Calculated properties

Formula, Case, Functional, Bader charge of C (ground state) [e], "Bader charge of C (with the core hole, counting its charge) [e]", Adsorbate's gain of Bader electrons with the core hole (which overstates the charge transfer)
low-cristobalite SiO2 (101) facet terminated by single silanols at 4.9/nm², "C atom (in a molecule with no bond to the surface; bonded to 3 H and C) of intact adsorbed BuNH2, at a coverage of 0.61/nm²", r2SCAN on r2SCAN+rVV10 geometries, 0.00, -1.11, 0.04